DFT results

Cl solute at the Σ9(221)[1-10] STGB in bcc W, one solute atom per 0.90 nm² / GGA-PBEsol (remark: the same calculation in r2SCAN missed its lab check) / lowest segregation energy, referenced to a substitutional site in bulk W (negative values favour segregation): -3.09 eV